Formula  Case  Functional  Remark  Mean Zr polar displacement along the a axis [Å]  Mean Zr polar displacement ⟨u_b⟩ [Å]  Average Zr polar off-centering along c [Å]
perovskite SrZrO3 with 2 Y for Zr and 1 O vacancy in 8 formula units  lowest arrangement found, stress-free, space group Pm, pseudocubic axes a ≤ b ≤ c  LDA  not checked against measurements; includes local shifts around the defects  0.000  0.026  0.029